DFT results

When the magnesium cadmium selenide MgCd2Se3 [Imm2] is calculated with r2SCAN, the r2SCAN electron-phonon coupling constant λ at a doping of 0.1 electrons per atom is 0.44, the logarithmic average phonon frequency ω_log at a doping of 0.1 electrons per atom in r2SCAN is 7.9 meV, the superconducting Tc from an anisotropic r2SCAN calculation with 0.1 extra electrons/atom is 0.5 K and the r2SCAN-calculated critical temperature for superconductivity at an electron doping level of 0.1 per atom is 0.5 K.
When the barium strontium oxide BaSr2O3 [P-3m1] is calculated with r2SCAN, the r2SCAN electron-phonon coupling constant λ at a doping of 0.1 electrons per atom is 0.40, the logarithmic average phonon frequency ω_log at a doping of 0.1 electrons per atom in r2SCAN is 17.4 meV, the superconducting Tc from an anisotropic r2SCAN calculation with 0.1 extra electrons/atom is 0.8 K and the r2SCAN-calculated critical temperature for superconductivity at an electron doping level of 0.1 per atom is 0.8 K.
When PuBr3-type DyCl3 is calculated with r2SCAN, the r2SCAN electron-phonon coupling constant λ at a doping of 0.1 electrons per atom is 0.51, the logarithmic average phonon frequency ω_log at a doping of 0.1 electrons per atom in r2SCAN is 7.6 meV, the superconducting Tc from an anisotropic r2SCAN calculation with 0.1 extra electrons/atom is 1.6 K and the r2SCAN-calculated critical temperature for superconductivity at an electron doping level of 0.1 per atom is 1.0 K.
When AgScSe2 [P-3m1] is calculated with r2SCAN, the r2SCAN electron-phonon coupling constant λ at a doping of 0.1 electrons per atom is 0.31, the logarithmic average phonon frequency ω_log at a doping of 0.1 electrons per atom in r2SCAN is 14.4 meV, the superconducting Tc from an anisotropic r2SCAN calculation with 0.1 extra electrons/atom is 0.1 K and the r2SCAN-calculated critical temperature for superconductivity at an electron doping level of 0.1 per atom is 0.1 K.
When 1T-GeS2 [P-3m1] is calculated with r2SCAN, the r2SCAN electron-phonon coupling constant λ at a doping of 0.1 electrons per atom is 0.56, the logarithmic average phonon frequency ω_log at a doping of 0.1 electrons per atom in r2SCAN is 21.3 meV, the superconducting Tc from an anisotropic r2SCAN calculation with 0.1 extra electrons/atom is 4.0 K and the r2SCAN-calculated critical temperature for superconductivity at an electron doping level of 0.1 per atom is 4.0 K.
When the cadmium zinc oxide Cd4ZnO5 [R3m] is calculated with r2SCAN, the r2SCAN electron-phonon coupling constant λ at a doping of 0.1 electrons per atom is 0.28, the logarithmic average phonon frequency ω_log at a doping of 0.1 electrons per atom in r2SCAN is 16.5 meV, the superconducting Tc from an anisotropic r2SCAN calculation with 0.1 extra electrons/atom is 0.0 K and the r2SCAN-calculated critical temperature for superconductivity at an electron doping level of 0.1 per atom is 0.0 K.